Computed values

When the loss of one H atom from adsorbed CH3C(C)CH2 to the Al/Ru-terminated RuAl(110) surface, leaving CH3C(C)CH* and H* is calculated with r2SCAN+rVV10//rev-vdW-DF2 (remark: the same calculation in rev-vdW-DF2 missed its lab check; the slab's lower magnetic state isn't used), the E_a from the adsorbed reactant is 0.54 eV.

When the Ni interstitial defect in hydrogenated a-C with 36 at.% H (charge +2, Fermi level at mid-gap, mean over cells' lowest sites) is calculated with r²SCAN (remark: not checked against measurements; the glass is a bond-switching model; charge or spin leaves the guest in some cells; an electronic state is unsure), the solution energy with bulk nickel as the reference state is 4.76 eV and the insertion energy relative to an isolated Ni atom is 0.16 eV.

When Ir(CH2CHCH2)(CO)3 on the (211) surface of iridium precovered with 7.7 oxygen atoms per nm² (1.82 nm² cell) is calculated with optB88-vdW//rev-vdW-DF2 (remark: the same calculation in rev-vdW-DF2 missed its lab check on clean surfaces; an adsorbed state may be short-lived; it may split as it lands), the adsorbate binding energy (negative = attractive) is -2.20 eV and the ΔΔE_ads vs. clean surface (positive = weaker binding) is 1.63 eV.

We ran rev-vdW-DF2 on the band of the Hf-O stretch of O bonded to Hf and two Zr (mixed with the skeletal bend at Zr bonded to seven O; one mode per cell) at the reacting site after the step HfCl4 → HfCl3* + Cl* on ZrO2(-111) (monoclinic, clean surface) (1.3 nm² cell) (remark: such values missed their lab check in r2SCAN+rVV10; the product may have lower forms) and found that its band position (harmonic approximation) is 659 cm-1.

We ran HISS on a near-interface interstitial O atom in the HfO2-on-GaN(0001) stack (5.4 Å into the GaN from interface 2, the N face, (000-1), of GaN against HfO2, bonded to 4 Ga at charge +2, bonded to 2 Ga + 1 N at charge 0, Fermi level at the VBM of GaN, against O2 molecules) (remark: one site in one model; not checked against measurements) and found that its formation energy of the defect with charge q = 0 is 1.63 eV.

We ran r2SCAN+rVV10 on a P atom (in a molecule with no bond to the surface; bonded to 4 O) of intact adsorbed PO(OMe)3 on low-cristobalite SiO2 (101) facet terminated by single silanols at 4.9/nm² (coverage 0.61 per nm²) and found that its shortest P-O bond distance is 1.48 Å, its largest bond length d(P–O) is 1.57 Å and its vertical offset Δz from the highest non-H atom of the pre-adsorption surface is 2.5 Å.

When Ti_i diffusion in V2N (P-31m) is calculated with r²SCAN (remark: not checked against measurements; a lower path may be missing), the migration barrier in all three dimensions is 1.65 eV, the solution energy at the highest saddle point, relative to bulk Ti is 6.34 eV and the diffusion barrier between interstitial sites, excluding paths that rest on a host atom's site is 0.98 eV.

We ran r2SCAN+rVV10//rev-vdW-DF2 on SiH2Cl2 adsorbed on Ni/Si-terminated NiSi(111) precovered with 8.6 CO per nm² (1.16 nm² cell) (remark: the same calculation in rev-vdW-DF2 missed its lab check on clean surfaces; the surface itself rearranges) and found that its adsorbate binding energy (negative = attractive) is -0.43 eV and its ΔΔE_ads vs. clean surface (positive = weaker binding) is -0.01 eV.

We ran r2SCAN + transition-state theory on oxygen vacancy in amorphous indium–gallium oxide (In:Ga atomic ratio 1:1) (180-atom sample no. 1) (remark: a learned potential made the glass; not checked against measurements) and found that its log10 of the diffusion pre-exponential factor D_0 in cm²/s, charge state +2, 100 to 400 °C is -1.9.

We ran r²SCAN on an O atom (bonded to 3 In; 3.61 Å from the defect) at interstitial H (charge +1; as a hydroxyl; nearest metals Zn at 2.3 Å, Zn at 2.3 Å, In at 2.5 Å, In at 2.6 Å and In at 2.7 Å) in indium zinc oxide (amorphous, 5 In per 1 Zn) (remark: not checked against measurements; a learned potential made the glass; without the cell's charged background, about 0.2 eV higher per unit of positive charge; with the core hole its sign may differ) and found that its initial-state O 1s binding energy relative to the average for oxygen in the defect-free film is -0.41 eV and its initial-state contribution to the O 1s binding energy shift, referenced to the same atom with no defect present is 0.08 eV.

When amorphous In-Sn oxide (In:Sn = 5:1) is calculated with r²SCAN (remark: a learned potential made the glass), the average In-O bond length is 2.195 Å and the average Sn-O bond length is 2.079 Å.

When a substitutional S impurity at the O site (SO) in alpha-Al2O3 (charge +1, spin 1/2, about C2 symmetry, nucleus: S with 4 Al at 2.13 to 2.28 Å, part of the defect and with the most spin) is calculated with DD-PBE0 on HSE06 geometries (remark: this charge is never the stable one; the isotropic part lacks core polarization), the isotropic component of the sulfur-33 hyperfine interaction is 26.5 MHz and the uniaxial hyperfine constant (A∥ − a)/2 of sulfur-33 is 74.8 MHz.

We ran HSE06-D3(BJ)//r2SCAN+rVV10 on the reaction H2O(g) → OH* + H* (dissociative adsorption; OH goes to the In atom and H to the N atom) at two bonded surface atoms (bare In and bare N) on clean (11-20) surface of InN (1.40 nm² cell) (remark: not checked against measurements) and found that its precursor-state adsorption energy before reaction (negative = bound) is -1.36 eV and its energy of the product relative to the separated reactants is -1.60 eV.

We ran r²SCAN on the O–N complex (OAs–NAs) in GaAs (charge +1, Cs symmetry) and found that its d_min(N–Ga) at the defect (64-atom host supercell, 1 k-point) is 1.972 Å, its average distance between the defect O and its 3 neighbouring Ga atoms in a supercell of 64 lattice sites sampled at a single k-point is 2.016 Å and its total spin magnetic moment is 0 μ_B.

When the etch step (*Ge)2(*SiH)Ge• + ClF3(g) → (*Ge)2(*SiH)GeF + ClF2(g) (the dangling bond taking F from ClF3) on Si0.5Ge0.5(100)-(2×1):H (one H per dimer atom) (1.22 nm² cell) is calculated with HSE06-D3(BJ)//r2SCAN+rVV10 with a ωB97M-V cluster correction (remark: not checked against measurements; one random arrangement of the alloy; other bonds change too), the energy of the adsorbed products relative to the separated reactants is -5.57 eV.

When an ordered monolayer of the sulfonic acid C6H6O3S (R-SO3H → RSO3* + ½ H2, R = phenyl) on pristine Rh(111) (3.22 molecules per nm², 1 per cell) is calculated with optB88-vdW on rev-vdW-DF2 geometries (remark: this kind of calculation missed its lab check; such changes were mostly too negative; noisy by about 0.05 eV), the change in work function after coating (Δφ) is -2.47 eV.

When a single Fe atom inserted into an organosilicate glass network (SiCOH) with a 2:3 ratio of methyl groups to Si atoms (charge 0, mean over cells' lowest sites) is calculated with r2SCAN+rVV10 on r2SCAN geometries (remark: not checked against measurements; the glass is a bond-switching model), the solution energy with bulk iron as the reference state is 3.39 eV and the insertion energy relative to an isolated Fe atom is -1.49 eV.

When the recoil ejection of I from the surface of Si(111) with one Si-H bond per outermost atom, of which 5.2 per nm² are converted to Si-I (kick along the outward normal to the I atom, which has 1 I-Si bond to the surface and is outermost, 1.15 nm² cell at 0 K) is calculated with HSE06 on r2SCAN geometries (remark: the same calculation in r2SCAN missed its lab check on differences between elements' cohesive energies), the vertical dissociation energy for removing a neutral iodine atom at fixed geometry is 2.72 eV.

We ran HSE06 ΔSCF on r2SCAN geometries on an O atom (of a hydroxyl; neighbours Ga at 1.97 Å (which has 5 O), Ga at 1.97 Å (5 O); H at 0.974 Å; 0.97 Å from the defect) at interstitial H (charge +1; as a hydroxyl; nearest metals Ga at 2.4 Å, Ga at 2.5 Å, Ga at 2.9 Å, Ga at 2.9 Å and In at 3.4 Å) in a-In–Ga–Zn–O with cation ratio In:Ga:Zn = 2:3:1 (remark: a learned potential made the glass; without the cell's charged background, about 0.2 eV higher per unit of positive charge) and found that its E_B(O 1s) − ⟨E_B(O 1s, defect-free film)⟩ is 1.48 eV.

We ran LAK on r2SCAN geometries on an O atom (bonded to 1 In, 1 Ga and 1 Zn; 2.90 Å from the defect) at interstitial H (charge -1; as H on metal; nearest metals Ga at 1.7 Å, Zn at 1.9 Å, Ga at 2.5 Å, Ga at 2.6 Å and Ga at 3.2 Å) in amorphous In-Ga-Zn oxide (In:Ga:Zn = 1:4:1) (remark: such values missed their lab check; a learned potential made the glass; usually not the lowest form at this charge) and found that its ¹⁷O NMR quadrupolar coupling parameter C_Q is 3.91 MHz.

When a substitutional Rh impurity at the In site (RhIn) in c-In2O3 (charge +1, spin 1/2, on the In site with 6 O at a mean 2.18 Å, about Ci symmetry, nucleus: O with 1 Rh at 1.99 Å and 3 In at 2.22 to 2.29 Å, 1.99 Å from the atom with the most spin, mean of 2 alike) is calculated with r2SCAN on HSE06 geometries (remark: in a test radical the isotropic part was over 25% off the all-electron value), the ¹⁷O A_iso is -9.85 MHz and the anisotropic part b of the ¹⁷O hyperfine interaction (A∥ = a_iso + 2b) is -12.1 MHz.

We ran RPBE//rev-vdW-DF2 on MoO2(acac)2 adsorbed on Mo(110) precovered with 4.6 NH per nm² (1.75 nm² cell, acac: acetylacetonate) (remark: the same calculation in rev-vdW-DF2 missed its lab check on clean surfaces) and found that its adsorbate binding energy (negative = attractive) is -1.93 eV.

When an O atom (bonded to 3 In and 1 Ga; 3.67 Å from the defect) at interstitial H (charge +1; as a hydroxyl; nearest metals In at 2.5 Å, In at 2.6 Å, Ga at 2.6 Å, Zn at 2.7 Å and In at 2.7 Å) in a-In–Ga–Zn–O with cation ratio In:Ga:Zn = 2:1:3 is calculated with LAK on r2SCAN geometries (remark: such values missed their lab check; a learned potential made the glass), the ¹⁷O NMR quadrupolar coupling parameter C_Q is 3.33 MHz.

When the reaction Mo(cyclo[CCHCHCHCH])* → Mo* + cyclo[CCHCHCHCH]* on Si-terminated hexagonal MoSi2(10-11) is calculated with optB88-vdW//rev-vdW-DF2 (remark: the same calculation in rev-vdW-DF2 missed its lab check; DFT didn't follow the whole path), the E_a from the adsorbed reactant is 2.04 eV.

We ran GGA-PBEsol on the Mo adatom on pseudomorphic 2 ML Cu/Pt(111) (remark: not checked against measurements; the search for paths was incomplete; the adatom is metastable, as it's lower once it enters or rearranges the surface; it may sink or react before it hops; it's partly embedded in the top layer; functionals disagree on its spin; the added element's arrangement is assumed) and found that its hopping diffusion barrier E_hop along the lowest-barrier direction is 0.241 eV and its activation energy for adatom exchange with a surface atom is 0.044 eV.

When an O vacancy filled by one H in amorphous In-Ga-Sn oxide, In:Ga:Sn atomic ratio 4:1:1 is calculated with DD-PBE0 (remark: a learned potential made the glass; not checked against measurements; leaves out levels buried in the valence band; some of its traps are shallow in r2SCAN, and may ionise in a larger cell), the site-to-site spread (SD) of the occupied defect Kohn-Sham eigenvalue, charge state -1 is 0.33 eV.

When the S–Li complex (SN–LiGa) in GaN (charge 0, spin 1/2, about Cs symmetry, nucleus: Ga with 4 N at 1.92 to 1.97 Å, 1.97 Å from the atom with the most spin) is calculated with DD-PBE0 on HSE06 geometries, the nuclear quadrupole coupling constant (NQCC) of gallium-69 is 18.9 MHz and the spin density integrated over the atom's Voronoi cell is -0.002 electrons.

We ran r2SCAN+rVV10 on (0001)-oriented wurtzite-type Zn0.67Mg0.33O between N-terminated MoN(0001) electrodes at zero bias (8 cation planes thick, ordered alloy with zigzag chains of the rarer cation, NiAs-type MoN strained to fit the film, abrupt single-domain model, at the interface that the polarization points toward) (remark: not checked against measurements; an electrode reconstructed) and found that its out-of-plane separation Δz between the film's outermost cations and the electrode's terminating plane is 1.91 Å, its interface-plane rumpling on the electrode side is 0.04 Å, its areal charge density σ of the nearer electrode half from Bader analysis is -4.39 e/nm², its average Bader charge of the film's outermost O atoms is -1.36 e and its largest outward offset of the film's O from its terminal cation layer is -0.63 Å.

We ran LAK on r2SCAN geometries on a Zn atom (bonded to 4 O; to 5 O without the defect; 2.33 Å from the defect) at an O vacancy (charge +2; the missing O was bonded to 1 Ga and 3 Zn; nearest metals Zn at 2.3 Å, Zn at 2.8 Å, Zn at 3.3 Å, Zn at 3.3 Å and Zn at 3.6 Å) in gallium zinc oxide (amorphous, 1 Ga per 2 Zn) (remark: such values missed their lab check; a learned potential made the glass; includes a lasting rearrangement of the glass) and found that its ⁶⁷Zn NMR quadrupolar coupling parameter C_Q is 34.0 MHz.

When atomic H adsorbed on Si-terminated CoSi2(111) precovered with 1.3 iPr-amd per nm² (1.49 nm² cell, iPr-amd: N,N'-diisopropylacetamidinate) is calculated with rev-vdW-DF2, the net Bader charge of the adsorbate is -0.41 e, the adsorption-induced work function shift Δφ is -0.02 eV and the highest unscaled harmonic adsorbate frequency ω_max is 1535 cm-1.

When aniline adsorbed on fluorinated wurtzite ZnO(0001), with 5.6 bridging F per nm² (coverage 0.92 per nm², intact) is calculated with r2SCAN+rVV10 (remark: the slab has an unscreened polarization field; a bond of the surface opens), the net Bader charge of the adsorbate is 0.23 e and the shift in the local vacuum level above the surface upon adsorption is -0.67 eV.

When gaseous FeF (name: iron monofluoride) is calculated with binary-encounter-Bethe (BEB) theory on G0W0 levels//ωB97X-D3(BJ) (remark: not checked against measurements; a ground state's spin is unsure), the total electron-impact ionization cross section at 70 eV is 4.99 Å², the total electron-impact ionization cross section at 100 eV is 5.13 Å², the total electron-impact ionization cross section at 200 eV is 4.61 Å², the total electron-impact ionization cross section at 500 eV is 3.10 Å² and the total electron-impact ionization cross section at 1000 eV is 2.00 Å².